We ran r2SCAN with semicore states on a Zn atom (bonded to 4 O at 1.95 to 2.09 Å) in reduced-density amorphous InGaZnO4 (ρ = 4.75 g cm⁻³) (defect-free, quenched sample 5) (remark: such values missed their lab check; a learned potential made the glass) and found that its ⁶⁷Zn quadrupolar coupling constant C_Q is 24.2 MHz.